First-principles data

Fe5 Mn2 [No. 166], +4.5% strain along the [0001] axis, no transverse cell relaxation by MACE-MPA-0 (machine-learned potential) → E(ε) − E(0) 13.31 meV per atom, uniaxial stress (tension positive) 8.405 GPa
TiSiO4 [P2], +3% biaxial strain in the (100) plane by PBEsol → E(ε) − E(0) 3.237 meV per atom, direction-averaged in-plane stress σip (positive for tension) 1.590 GPa
alpha-titanium [No. 194], +0.5% isotropic strain within the (0001) plane by GFN1-xTB (tight binding) → E(ε) − E(0) 1.180 meV per atom, direction-averaged in-plane stress σip (positive for tension) 1.288 GPa
Si1 Sn1 [No. 166], biaxially strained by +2% in the (11-20) plane, cell otherwise fixed by GFN1-xTB (tight binding) → E(ε) − E(0) 10.06 meV per atom, direction-averaged in-plane stress σip (positive for tension) 2.779 GPa